First-principles data

Formula, Space group, Theory, Mean distance from the Sr site to its 5 nearest neighbours [Å]
SrMgYWO₆, "Cm, no. 8", r2SCAN, 2.519